Simulation summary

Q: What does DD-PBE0 on HSE06 geometries give for the complex formed by an O vacancy and a substitutional Ta impurity at the Hf site in ordered Hf0.5Zr0.5O2 (space group Pc, no. 7) (polar orthorhombic phase, Hf and Zr in alternate (001) planes, charge 0, spin 1/2, on the O site with 2 Hf and 2 Zr at a mean 2.19 Å, about C1 symmetry, nucleus: Zr with 6 O at 2.07 to 2.36 Å, 3.27 Å from the atom with the most spin) (remark: hardly checked against measurements for such a metal; the isotropic part is numerically unsure by about 3 MHz; the isotropic part lacks core polarization)?
A: The a_iso(⁹¹Zr) is 13.2 MHz.